Calculated properties

When the protonolysis reaction Zr(NH2)2Cl2(g) + NH3(g) → Zr(NH2)3Cl(g) + HCl(g) is calculated with PBE0-D3(BJ)//ωB97X-D3(BJ) (remark: the same calculation in ωB97M-V missed its lab check on transition metals' reaction enthalpies), the reaction enthalpy at 298 K is 97.1 kJ/mol. When the protonolysis reaction NiClF(g) + HF(g) → NiF2(g) + HCl(g) is calculated with PW6B95-D3(BJ)//ωB97X-D3(BJ) (remark: the same calculation in ωB97M-V missed its lab check on transition metals' reaction enthalpies), the reaction enthalpy at 298 K is 49.1 kJ/mol. We ran PBE0-D3(BJ)//ωB97X-D3(BJ) on the protonolysis reaction Al(CH3)2(OH)(g) + H2O(g) → Al(CH3)(OH)2(g) + CH4(g) and found that its reaction enthalpy at 298 K is -134.7 kJ/mol. We ran PBE0-D3(BJ)//ωB97X-D3(BJ) on the gas-phase formation of InH2F and AlH2F from InHF2 and AlH3 via ligand exchange (remark: not checked against measurements) and found that its reaction enthalpy at 298 K is -132.0 kJ/mol. We ran PBE0-D3(BJ)//ωB97X-D3(BJ) on the V(N(CH3)2)3(SiH3) + HN(CH3)2 product channel of the gas-phase V(N(CH3)2)4 + SiH4 reaction (remark: not checked against measurements) and found that its reaction enthalpy at 298 K is 71.4 kJ/mol. We ran PBE0-D3(BJ)//ωB97X-D3(BJ) on the gas-phase protolysis Ni(EtCp)2 + HCl → Ni(EtCp)Cl + EtCpH (EtCpH: 1-ethylcyclopentadiene) (remark: the same calculation in ωB97M-V missed its lab check on transition metals' reaction enthalpies) and found that its reaction enthalpy at 298 K is 1.9 kJ/mol. When the gas-phase protolysis HfF4 + HN(CH3)2 → Hf(N(CH3)2)F3 + HF is calculated with CCSD(T)//ωB97X-D3(BJ) (remark: the same calculation in ωB97M-V missed its lab check on transition metals' reaction enthalpies), the reaction enthalpy at 298 K is 95.8 kJ/mol. We ran PBE0-D3(BJ)//ωB97X-D3(BJ) on the addition channel of the gas-phase MoO2Cl2 + N2H4 reaction leading to MoO(NH2NH)(OH)Cl2 (remark: not checked against measurements) and found that its reaction enthalpy at 298 K is -48.3 kJ/mol.